Calculated properties

We ran DFT (PBEsol) on AgAu₄ in I4/m and found that its formation energy from the elements is -0.03 eV atom⁻¹.